Computed values

[rev-vdW-DF2] HfO3 in Cmcm, -1% biaxial strain in the (010) plane: CBM effective mass = 0.97 m0
[SCAN] ordered In0.25Al0.75As0.25Sb0.75 in P3m1, #156: CBM effective mass = 0.08 m0